First-principles data

formula & space group & case & theory & result \\
\hline
orthorhombic Cs2AgCl(001) & Cmcm & 4.9 Å film & HSE06 hybrid DFT & calculated smallest direct gap 1.268 eV \\
tetragonal HgZnTe2 & I-42d & - & HSE06 hybrid DFT & calculated smallest direct gap 0.954 eV \\
Ba2CdB2O6 & C2/m & (100) surface, 12.7 Å film & HSE03 & calculated smallest direct gap 3.841 eV \\
monoclinic silver metaborate & C2/c & - & HSE06 hybrid DFT & calculated smallest direct gap 3.266 eV \\
orthorhombic Cs3NaTe4 & Immm & - & HSE06 hybrid DFT & calculated smallest direct gap 1.463 eV; hole mass (harmonic mean over directions) 0.992 m_e \\
trigonal AcScTeO6(11-20) & P312 & 5.4 Å film & HISS & calculated smallest direct gap 4.866 eV \\
tetragonal In2GaPSb2(100) & I-4m2 & 10.9 Å film & DFT-LDA & calculated smallest direct gap 0.331 eV \\
orthorhombic Ge2STe & Pmc2_1 & two-dimensional structure, 4 layers & r2SCAN+rVV10 & calculated smallest direct gap 0.568 eV \\
Ca2GaGeAs & P21/m & (010) surface, 4.1 Å film & HSE06 hybrid DFT & calculated smallest direct gap 0.904 eV \\
tetragonal B5N4P & I-4 & - & HSEsol & calculated smallest direct gap 4.768 eV \\
orthorhombic Ga3Al2P3Sb2 & Imm2 & - & r2SCAN meta-GGA & calculated smallest direct gap 0.685 eV \\
rhombohedral Na2ZrTeO6(11-20) & R-3 & 8.3 Å film & OFR2 & calculated smallest direct gap 2.178 eV \\
trigonal InGaSeTe & P3m1 & - & HSE06+D3 & calculated smallest direct gap 0.737 eV \\
orthorhombic Rb3TaSe2Po2(110) & Fmm2 & 17.0 Å film & HSE12 & calculated smallest direct gap 2.477 eV \\
orthorhombic In5AsSb4(100) & Imm2 & 9.1 Å film & HISS & calculated smallest direct gap 1.527 eV \\
hexagonal YScCTe(11-20) & P6_3mc & 9.2 Å film & GAM & calculated smallest direct gap 0.444 eV \\
CsRbCaCl4 & - & (100) film, about 8 Å thick & HSEsol & calculated smallest direct gap 5.803 eV \\
orthorhombic Rb2NiSb2(100) & Cmcm & 7.3 Å film & vdW-DF3-opt1 & calculated smallest direct gap 0.458 eV \\
trigonal SrPtTeO6(11-20) & P312 & 7.9 Å film & HSE06 hybrid DFT & calculated smallest direct gap 2.068 eV \\
orthorhombic Al2AsSb(010) & Pmc2_1 & 7.2 Å film & HLE16 & calculated smallest direct gap 1.302 eV \\
P2S3 & Pmn21 & sheet, 4 layers & HSE12s & calculated smallest direct gap 3.461 eV \\
monoclinic ScAgF4(010) & P2_1/c & 7.8 Å film & HISS & calculated smallest direct gap 5.272 eV \\
LiGaSi2O6 clinopyroxene & C2/c & - & r2SCAN+D4 & calculated smallest direct gap 5.598 eV \\
Cd4ZnS5 & R3m & (11-20) surface, 6.1 Å film & HISS & calculated smallest direct gap 3.261 eV \\